HISS run on CuFeO4Sr2 (Amm2), 1 + 1 superlattice finished: max. atomic spin moment ms = 3.486 μ_B
AM05 run on AsNbPTa (Cm), 1 + 1 superlattice finished: cell volume per atom = 16 A^3/atom
GGA-PBEsol run on CaCsMgRbSb2 (Pm), 2 + 2 superlattice (remark: doubtful) finished: mean electronic dielectric constant ε∞ = 7.147, zero-frequency electronic refractive index (directional average) = 2.674
PET-OMat-S (machine-learned potential) run on S2Se2SnZr (C2), 1 + 1 superlattice finished: Debye temperature ΘD from the average sound velocity = 133.7 K